bare θ-TaN(0001), ending in Ta, etch step O2(g) → 2 O (each on 3 Ta) (O2 breaking its O-O bond), 0.89 nm² cell by rev-vdW-DF2//r²SCAN+rVV10 (remark: not checked against measurements; its electronic state is in doubt; the surface is metastable, as it has a lower form) => energy of the product relative to the separated reactants -11.05 eV
wurtzite GaN (P6₃mc), rhodium in an interstitial position, charge +2, spin 1/2, about Cs symmetry, nucleus: Ga with 4 N at 1.93 to 2.01 Å, 4.14 Å from the atom with the most spin, mean of 2 alike by r²SCAN on HSE06 geometries (remark: the isotropic part lacks core polarization; in a test radical the isotropic part was over 25% off the all-electron value) => isotropic hf interaction constant a of ⁶⁹Ga 36.2 MHz, b(⁶⁹Ga) (axial hf term, A∥ = a + 2b) 1.81 MHz
clean aluminum (111) surface, ordered monolayer of the phosphonic acid C12H11O3P (R-PO(OH)2 → RPO3H* + ½ H2, R = biphenyl-4-yl), 4.84 molecules per nm², 2 per cell by r²SCAN+rVV10 on rev-vdW-DF2 geometries (remark: not checked against measurements) => bare-substrate work function 4.17 eV
the product complex of the gas-phase oxygen transfer IrCp + N2O → IrOCp + N2, triplet by ωB97M-V//ωB97X-D3(BJ) (remark: not checked against measurements; strong spin-orbit coupling is left out) => ΔH(298 K) relative to separated reactants -353.7 kJ mol⁻¹